DFT results

monoclinic Pb4Sn4Se2TeS5 (No. 6) / DFT-PBEsol / energy relative to the composition-weighted average of Pb2Sn2SeTe3 and Pb2Sn2SeS3 in their R3m forms: 13.38 meV per atom
monoclinic Pb4Sn4Se2Te3S3 (No. 6) / hybrid DFT (HSE06) (remark: doubtful: it includes the strain energy of another functional's geometry) / energy relative to the composition-weighted average of Pb2Sn2SeTe3 and Pb2Sn2SeS3 in their R3m forms: 18.64 meV per atom